compound; system; functional; remark; result
amorphous InGaZnO4; Ga atom (bonded to 4 O at 1.80 to 1.88 Å) (the highest in coupling of 3 such), defect-free, quenched sample 3; r²SCAN with semicore states; "such values missed their lab check; a learned potential made the glass"; ⁷¹Ga quadrupole coupling constant (C_Q) 22.6 MHz
amorphous Ga2O3; "Ga atom (neighbours O at 1.87, 2.00, 2.05 and 2.06 Å; H at 1.52 Å; nearest metal Ga at 3.03 Å; 1.52 Å from the defect) at an O vacancy holding one H (charge -1; as H on metal; the missing O was bonded to 3 Ga; nearest metals Ga at 1.1 Å, Ga at 1.6 Å, Ga at 2.5 Å, Ga at 3.1 Å and Ga at 3.4 Å)"; HSE06 on r²SCAN geometries; "such values missed their lab check; a learned potential made the glass; metals trap two of the electrons, and in HSE06 such forms are almost never as stable as charge +1"; "⁷¹Ga quadrupole coupling constant (C_Q) -40.3 MHz; η (EFG) 0.30"